Computed values

Mn2SO4 (P2/c) by PBE => crystal density 2.954 g/cm3, average distance from each atom to its closest neighbor 1.686 Å, cell parameter a 5.843 Å, length of lattice vector b 4.653 Å, c-axis lattice parameter 8.552 Å, cell angle beta (conventional cell) 95.27 °